{"compound": "α-cristobalite SiO₂(101) with a single-silanol density of 4.9 nm⁻²", "system": "band of the O-H stretch of hydrogen-bonded OH bonded to Si (one mode per cell) at the reacting site before the step O-MoCl3(OH)* + H2O → O-MoCl2(OH)2* + HCl (earlier: MoCl5 binds at O-H and loses Cl as HCl, then H2O replaces the grafted group's Cl with OH, releasing HCl), A_cell = 1.6 nm²", "method": "r2SCAN+rVV10", "remark": "such values missed their lab check in r2SCAN+rVV10; rough for a hydrogen-bonded group", "Morse estimate of the anharmonic vibrational wave number [cm^-1]": 3438}